Calculated properties

Formula  Space group  System  Theory  Calculated VBM–CBM gap [eV]
Bi1 La1 Sb1 Y1  Cm, No. 8  -  DFT (PBEsol)  0.00
Ag1 Mo1 Rh1 W1  Pmmm, No. 47  -  HSE06 hybrid DFT  0.00
SeO3  R-3c  -  HSEsol  2.16
CuC4N3  Ima2  on the lattice of AgC4N3  sX-LDA  4.41